DFT results

## CoIr2 [R-3m], (0001) surface, slab: large
r2SCAN results
*H$_{2}$O adsorption energy ΔE from r2SCAN: -0.46 eV

## La$_{2}$AsO$_{2}$ [P-3m1, no. 164]
r2SCAN results
volumetric mass density: 6.01 g cm⁻³
signed distance to the hull of all other phases (positive above): 118 meV per atom
E$_{coh}$ per atom: 6.15 eV/atom
total DOS at the Fermi energy: 0.33 per eV per atom

## cadmium metaarsenate [P6$_{3}$/mcm, no. 193]
r2SCAN+rVV10 results
incompressibility: 158 GPa

## BaCaGe [Pnma, no. 62]
r2SCAN results
theoretical minimum direct band gap: 0.48 eV

## ordered Na$_{0.5}$Li$_{0.5}$ScHf$_{2}$S$_{6}$ [Cm, no. 8]
r2SCAN results
ΔH$_{f}$: -1.89 eV/atom

## Nb3B4 [Immm], (015) surface
r2SCAN results
work function: 4.49 eV
observed: Nb3B4 (Immm): work function = 3.89 eV (298 K)

## Dy$_{6}$H$_{8}$O$_{3}$Cl$_{4}$ [P3m1, no. 156]
r2SCAN+rVV10 results
remark: or more
electron effective mass in the heaviest direction: 50 m0
m$_{h}$* along the heaviest direction: 50 m0

## Gd$_{16}$MnSi$_{7}$O$_{40}$ [P1, no. 1]
r2SCAN results
remark: the magnetic order is undecided
magnetization M: 0.05 μB per atom